Crystal  Space group  Case  Functional  Result  observed
H<sub>6</sub>KMgSc  P-6m2, hexagonal  -  PBEsol  formation energy -0.19 eV/atom  -
O<sub>4</sub>SrVZn  I4mm, tetragonal  -  PBE  net spin moment 0.11 μ_B/atom  -
SrMn2BiO6  I4mm  -1.2% uniaxial strain along [100]  MACE-MPA-0 (machine-learned potential)  V/N 12.3 Å3/atom  -
O<sub>6</sub>Pb<sub>2</sub>SnTi  R3m, rhombohedral  -  PBEsol  V/N 13.0 Å3/atom  -
In6Se7  P21/m  -2% uniaxial strain along [100]  r2SCAN  longest Se bond length in the first coordination shell 3.159 angstrom; average strain perpendicular to the loading direction 0.621 %  -
AlN  P6<sub>3</sub>/mmc, hexagonal  -  rVV10  formation energy -1.03 eV/atom  AlN (hexagonal, P63mc): formation enthalpy -318 kJ/mol (298 K)
C<sub>2</sub>CrTi  Fd-3m, cubic  -  SevenNet-0 (machine-learned potential)  V/N 9.2 Å3/atom  -
Ni<sub>2</sub>PdSi<sub>3</sub>  P4mm, tetragonal  +2% uniaxial strain along [100]  MACE-MPA-0 (machine-learned potential)  V/N 12.5 Å3/atom  -